DFT results

Fe₅Al₆ (space group Immm) by r2SCAN → stiffness matrix element C44 101 GPa, stiffness matrix element C55 97.1 GPa, stiffness matrix element C66 90.6 GPa
CsCe2Br7 (space group Pnma) by r2SCAN+U → stiffness matrix element C44 7.5 GPa, stiffness matrix element C55 4.8 GPa, stiffness matrix element C66 1.4 GPa
CrMnB (space group C2/m) by r2SCAN → stiffness matrix element C11 425 GPa, stiffness matrix element C12 55.4 GPa, stiffness matrix element C13 64.7 GPa, stiffness matrix element C22 314 GPa, stiffness matrix element C23 95.7 GPa, stiffness matrix element C33 427 GPa
Ba₂MgAu₃Ge₄ (space group P-4m2) by r2SCAN → stiffness matrix element C11 108 GPa, stiffness matrix element C12 41.7 GPa, stiffness matrix element C13 53.5 GPa, stiffness matrix element C33 105 GPa, stiffness matrix element C44 42.9 GPa, stiffness matrix element C66 29.1 GPa
Ba2Zn3Ga (space group Fmmm) by r2SCAN → stiffness matrix element C11 49.3 GPa, stiffness matrix element C12 29.6 GPa, stiffness matrix element C13 21.8 GPa, stiffness matrix element C22 32.3 GPa, stiffness matrix element C23 33.2 GPa, stiffness matrix element C33 50.7 GPa
Nb3InC (space group Cmcm) by r2SCAN → stiffness matrix element C11 235 GPa, stiffness matrix element C12 103 GPa, stiffness matrix element C13 178 GPa, stiffness matrix element C22 197 GPa, stiffness matrix element C23 140 GPa, stiffness matrix element C33 242 GPa
Ba3MgAg3 (space group C2/m) by r2SCAN → stiffness matrix element C46 0.3 GPa
Ba6Mg11F34 (space group P-1) by r2SCAN → stiffness matrix element C44 36.9 GPa, stiffness matrix element C55 33.5 GPa, stiffness matrix element C66 39.2 GPa, stiffness matrix element C14 -1.1 GPa, stiffness matrix element C15 -1.6 GPa, stiffness matrix element C16 -0.6 GPa
Sc₂Pd₂Al (space group Immm) by r2SCAN → stiffness matrix element C44 7.4 GPa, stiffness matrix element C55 32.8 GPa, stiffness matrix element C66 56.7 GPa
Zr₂FePd₉ (space group P4/mmm) by r2SCAN → stiffness matrix element C11 268 GPa, stiffness matrix element C12 141 GPa, stiffness matrix element C13 145 GPa, stiffness matrix element C33 263 GPa, stiffness matrix element C44 105 GPa, stiffness matrix element C66 100 GPa
Sc9HfAl2 (space group P4/mmm) by r2SCAN → stiffness matrix element C11 91.8 GPa, stiffness matrix element C12 52.2 GPa, stiffness matrix element C13 49.5 GPa, stiffness matrix element C33 101 GPa, stiffness matrix element C44 55.8 GPa, stiffness matrix element C66 53.5 GPa
BiMnS2Br (space group C2/m) by r2SCAN → stiffness matrix element C11 65.7 GPa, stiffness matrix element C12 30.7 GPa, stiffness matrix element C13 20.0 GPa, stiffness matrix element C22 93.3 GPa, stiffness matrix element C23 28.2 GPa, stiffness matrix element C33 67.5 GPa
C16H8Cl2N2O2S2 (space group P-1) by r2SCAN+rVV10 → stiffness matrix element C44 15.3 GPa, stiffness matrix element C55 13.3 GPa, stiffness matrix element C66 14.4 GPa, stiffness matrix element C14 -5.6 GPa, stiffness matrix element C15 -4.6 GPa, stiffness matrix element C16 5.2 GPa
ScPSe2S2 (space group P-1) by r2SCAN+rVV10 → stiffness matrix element C44 7.0 GPa, stiffness matrix element C55 10.2 GPa, stiffness matrix element C66 24.0 GPa, stiffness matrix element C14 1.1 GPa, stiffness matrix element C15 -6.3 GPa, stiffness matrix element C16 -14.2 GPa
AgMgAsO₄ (space group I-4) by r2SCAN → stiffness matrix element C11 89.3 GPa, stiffness matrix element C12 53.2 GPa, stiffness matrix element C13 58.6 GPa, stiffness matrix element C33 71.7 GPa, stiffness matrix element C44 17.1 GPa, stiffness matrix element C66 19.2 GPa
Ba₂Al₂S₅ (space group C2/c) by r2SCAN+rVV10 → stiffness matrix element C11 52.5 GPa, stiffness matrix element C12 31.0 GPa, stiffness matrix element C13 32.1 GPa, stiffness matrix element C22 58.4 GPa, stiffness matrix element C23 23.5 GPa, stiffness matrix element C33 76.7 GPa
AgTa2F12 (space group P-1) by r2SCAN+rVV10 → stiffness matrix element C24 3.7 GPa, stiffness matrix element C25 -1.6 GPa, stiffness matrix element C26 3.9 GPa, stiffness matrix element C34 0.8 GPa, stiffness matrix element C35 -0.5 GPa, stiffness matrix element C36 -3.3 GPa
Sc2PdGa (space group Pmma) by r2SCAN → stiffness matrix element C44 -0.1 GPa, stiffness matrix element C55 29.8 GPa, stiffness matrix element C66 64.9 GPa
Y₄GeBiTe₂ (space group P2/m) by r2SCAN+rVV10 → stiffness matrix element C11 112 GPa, stiffness matrix element C12 32.3 GPa, stiffness matrix element C13 44.3 GPa, stiffness matrix element C22 120 GPa, stiffness matrix element C23 46.7 GPa, stiffness matrix element C33 105 GPa
Sr2TiWO6 (space group P-1) by r2SCAN+U → stiffness matrix element C24 10.5 GPa, stiffness matrix element C25 3.7 GPa, stiffness matrix element C26 -9.5 GPa, stiffness matrix element C34 -27.4 GPa, stiffness matrix element C35 -26.5 GPa, stiffness matrix element C36 12.4 GPa
Sc₃ZnC (space group Pm-3m) by r2SCAN → stiffness matrix element C11 206 GPa, stiffness matrix element C12 46.3 GPa, stiffness matrix element C44 70.5 GPa
CaBe(PO₄)F (space group P2₁/c) by r2SCAN → stiffness matrix element C46 -3.9 GPa
GdNiZn (space group P-62m) by r2SCAN → stiffness matrix element C11 127 GPa, stiffness matrix element C12 65.1 GPa, stiffness matrix element C13 76.5 GPa, stiffness matrix element C33 128 GPa, stiffness matrix element C44 41.7 GPa
CdAs2 (space group Pna21) by r2SCAN+rVV10 → stiffness matrix element C11 84.8 GPa, stiffness matrix element C12 41.7 GPa, stiffness matrix element C13 39.1 GPa, stiffness matrix element C22 72.7 GPa, stiffness matrix element C23 41.0 GPa, stiffness matrix element C33 73.3 GPa
Ba8Bi5Sb (space group I-4) by r2SCAN+rVV10 → stiffness matrix element C16 -0.8 GPa
OsOCl₂ (space group Immm) by r2SCAN+rVV10 → stiffness matrix element C11 160 GPa, stiffness matrix element C12 19.6 GPa, stiffness matrix element C13 26.6 GPa, stiffness matrix element C22 529 GPa, stiffness matrix element C23 10.7 GPa, stiffness matrix element C33 30.9 GPa
Be₂(BO₃)(OH)·H₂O (space group P1) by r2SCAN+rVV10 → stiffness matrix element C44 23.9 GPa, stiffness matrix element C55 26.9 GPa, stiffness matrix element C66 101 GPa, stiffness matrix element C14 17.9 GPa, stiffness matrix element C15 -4.4 GPa, stiffness matrix element C16 -1.4 GPa
Th(C₂O₄)₂·2H₂O (space group C2/c) by r2SCAN+rVV10 → stiffness matrix element C44 61.6 GPa, stiffness matrix element C55 12.9 GPa, stiffness matrix element C66 13.9 GPa, stiffness matrix element C15 1.7 GPa, stiffness matrix element C25 2.6 GPa, stiffness matrix element C35 5.6 GPa
C₂₀H₂₆O₁₆Zn₂ (space group P-1) by r2SCAN+rVV10 → stiffness matrix element C24 12.3 GPa, stiffness matrix element C25 6.2 GPa, stiffness matrix element C26 26.2 GPa, stiffness matrix element C34 13.2 GPa, stiffness matrix element C35 9.3 GPa, stiffness matrix element C36 10.0 GPa
Sr₂Cu₄AlGe₃ (space group P-4m2) by r2SCAN → stiffness matrix element C11 148 GPa, stiffness matrix element C12 24.0 GPa, stiffness matrix element C13 60.5 GPa, stiffness matrix element C33 122 GPa, stiffness matrix element C44 53.3 GPa, stiffness matrix element C66 37.8 GPa
La₄Zn₂N (space group C2/m) by r2SCAN → stiffness matrix element C44 24.1 GPa, stiffness matrix element C55 23.9 GPa, stiffness matrix element C66 18.9 GPa, stiffness matrix element C15 0.6 GPa, stiffness matrix element C25 -6.3 GPa, stiffness matrix element C35 3.2 GPa
Y₄BiPTe₂ (space group P2/m) by r2SCAN+rVV10 → stiffness matrix element C46 20.5 GPa